α-gallium(III) nitride, Al atom occupying a Ga lattice site paired with a Mn atom occupying a Ga lattice site (Al_Ga–Mn_Ga), charge 0, spin 2, about Cs symmetry, nucleus: Ga with 4 N at 1.94 to 1.98 Å, 3.16 Å from the atom with the most spin | r2SCAN on HSE06 geometries | ⁶⁹Ga quadrupole coupling constant 7.49 MHz | Voronoi spin population of the atom 0.004 electrons
β-Ga2O3 (C2/m), S on O's site next to a vacancy of O, charge +1, spin 1/2, on the O site with 3 Ga at a mean 1.91 Å and the O site with 3 Ga at a mean 1.91 Å, about C1 symmetry, nucleus: Ga with 5 O at 1.90 to 2.05 Å, 3.43 Å from the atom with the most spin | r2SCAN on HSE06 geometries (remark: this charge is never the stable one) | ⁶⁹Ga quadrupole coupling constant 26.6 MHz | Voronoi spin population of the atom 0.101 electrons